[PBE] trigonal Zn6S5Se in P3m1, no. 156, neutral Se(i) center, periodic cell with 36 atoms: maximum change in position of a host atom = 1.087 angstrom
[PBEsol] wurtzite CdSe in P63mc, neutral F interstitial, 36-atom cell: maximum change in position of a host atom = 0.288 angstrom